{"formula": "amorphous InGaZnO4 of low density (5.24 g/cm³)", "case": "O atom (bonded to 1 In, 1 Ga and 1 Zn; 2.70 Å from the defect) at interstitial H (charge -1; as H on metal; nearest metals Zn at 1.8 Å, In at 1.9 Å, In at 2.8 Å, Ga at 2.8 Å and In at 3.1 Å)", "xc": "HSE06 on r²SCAN geometries", "remark": "such values missed their lab check; a learned potential made the glass; usually not the lowest form at this charge; the sign means little, as η is near 1", "quadrupole coupling C_Q of ¹⁷O [MHz]": 4.77}